Calculated properties

1. free-standing HfO2 slab (parent phase: polar orthorhombic Pca21, orientation: (100), cation layers: 6), polar axis c, with 1 HCl taken up on each face per 25 Å² cell: r²SCAN+rVV10 (remark: not checked against measurements) mean bond distance from surface Cl to its 2 nearest-neighbor cations 2.58 angstrom, average Bader charge of 2-fold coordinated surface Cl -0.65 e, mean bond distance from surface O to its 2 nearest-neighbor cations 1.98 angstrom, average Bader charge of 2-fold coordinated surface O -1.22 e, mean bond distance from surface O to its 3 nearest-neighbor cations 2.11 angstrom, average Bader charge of 3-fold coordinated surface O -1.32 e
2. free-standing Hf0.5Zr0.5O2 slab (parent phase: polar orthorhombic Pca21, orientation: (001), cation layers: 6), polar axis c, Hf and Zr in alternate planes, with 1 × (O replaced by 2 Cl) on each face per 26 Å² cell, faces named by its polarization as cut: r²SCAN+rVV10 (remark: not checked against measurements; the film left that phase as it relaxed, and what it became depends on the search) mean bond distance from Cl to its 2 nearest-neighbor cations at the surface the polarization points away from 2.60 angstrom, Bader charge averaged over Cl atoms bound to 2 cations on the face with negative polarization charge -0.64 e, mean bond distance from O to its 2 nearest-neighbor cations at the surface the polarization points away from 1.91 angstrom, Bader charge averaged over O atoms bound to 2 cations on the face with negative polarization charge -1.14 e, mean bond distance from O to its 4 nearest-neighbor cations at the surface the polarization points away from 2.18 angstrom, Bader charge averaged over O atoms bound to 4 cations on the face with negative polarization charge -1.36 e